At the HSE06 level, LuMoO₄Cl in P-1 shows a computed smallest direct gap of 4.569 eV. According to MACE-MPA-0 (machine-learned potential), Ta₄NbTe₄ in I4/m has a formation energy of -0.20 eV per atom. According to r2SCAN, Au substituting for Mg (5-fold site) in Mg3BN3 in P4/mmm (1 in 24) (remark: doubtful) has a net spin moment of the cell of 1 μB. At the LDA level, neutral Li at an interstitial site in Ca₂SnGeSe₄ in P2/m (32-atom supercell, referenced to the pure elements) (remark: doubtful: it includes the strain energy of another functional's geometry) shows a formation energy of -0.30 eV. At the rev-vdW-DF2 level, the (100) face of LaPdGe₂Si in I4mm (film thickness 11.1 Å) shows a work function of 4.10 eV. At the r2SCAN level, P substituting for N in Ca2N in R-3m (1 in 16) shows a substitution energy of 0.45 eV. According to r2SCAN, Ba2IrZnN in P4/mmm has a density of states within about 0.4 eV of the Fermi level of 0.493 states/eV per atom. According to PBEsol, Ga₂AlAsP₂ in C222₁ has a bulk modulus of 80 GPa. According to LDA, the (100) face of In₃Al₂Sb₅ in I-4m2 (film thickness 4.5 Å) (remark: doubtful: it includes the strain energy of another functional's geometry) has a surface energy of 0.50 J/m². At the PBEsol level, the (010) face of RbBeCl₃ in Cmc2₁ (film thickness 13.7 Å) shows an electron affinity of 1.62 eV. According to LDA, MgMnAu₂ in P4/mmm has a density of states within about 0.2 eV of the Fermi level of 0.451 states/eV per atom, a mean Fermi velocity of 6.934 10⁵ m/s, a spin polarisation near the Fermi level of -30.09 % and a largest spin moment on one atom of 3.642 μB. According to PBEsol, Fe₂PtCo₄Ni₂ in C2/m has a magnetic moment of 1.49 μB per atom.